p(2×2)-reconstructed Ge(100) slab (initially adsorbate-free, tilted dimers) with HF added at an areal density of 0.8 nm⁻², recoil ejection of H from the surface, single trajectory, H bonded to 1 surface Ge atom and 0.14 Å lower than the highest atom, given 3.259 eV of kinetic energy along the outward normal, 1.28 nm² supercell, T = 0 K | r2SCAN molecular dynamics | kinetic energy of the H along the normal (at 2.29 fs) 2.23 eV | kinetic energy of the H along the normal (at 5.35 fs) 0.95 eV | kinetic energy of the H along the normal (at 9.99 fs) 0.44 eV | kinetic energy of the H along the normal (at 16.61 fs) 0.22 eV